Calculated properties

Q: What does RPBE give for Cu diffusion along the (21-31) twin boundary in hcp Ru (remark: the same calculation in r2SCAN missed its lab check)?
A: The solute segregation energy from the preferred site in bulk ruthenium (negative for binding) is -0.64 eV.